DFT results

formula	functional	remark	result
dissociation of adsorbed Al(CH3)2ClI into Al(CH3)2Cl* and I* on Al-terminated θ-CuAl2(001)	rev-vdW-DF2	the saddle has no imaginary mode on a rigid slab	Al-I separation at the saddle point for the dissociating bond 3.17 angstrom; q_ads(TS), net Bader charge -1.13 e; zero-point energy correction to the forward activation energy -0.01 eV
I atom transfer from adsorbed AlH(CH3)I to the Al-terminated Al3Ti(110) surface, leaving AlH(CH3)*	rev-vdW-DF2	-	Al-I separation at the saddle point for the dissociating bond 3.19 angstrom; absolute value of the transition-state imaginary frequency, frozen slab 28 cm^-1; q_ads(TS), net Bader charge -1.10 e; zero-point energy correction to the forward activation energy 0.00 eV
reaction Al(EtCp)I* → Al(EtCp)* + I* on Al/Co-terminated CoAl(110)	rev-vdW-DF2	an earlier saddle may be higher	Al-I separation at the saddle point for the dissociating bond 4.21 angstrom; absolute value of the transition-state imaginary frequency, frozen slab 25 cm^-1; zero-point energy correction to the forward activation energy -0.02 eV
I atom transfer from adsorbed AlI3 to the Al-terminated Al3Ta(110) surface, leaving AlI2*	rev-vdW-DF2	-	Al-I separation at the saddle point for the dissociating bond 4.80 angstrom; absolute value of the transition-state imaginary frequency, frozen slab 17 cm^-1; q_ads(TS), net Bader charge -1.08 e; zero-point energy correction to the forward activation energy 0.00 eV
Al(CH3CH(CH2)CH3)I* → Al(CH3CH(CH2)CH3)* + I* on the Al/Sc-terminated Al3Sc(111) surface	rev-vdW-DF2	-	Al-I separation at the saddle point for the dissociating bond 3.34 angstrom; absolute value of the transition-state imaginary frequency, frozen slab 45 cm^-1; q_ads(TS), net Bader charge -0.42 e; zero-point energy correction to the forward activation energy -0.01 eV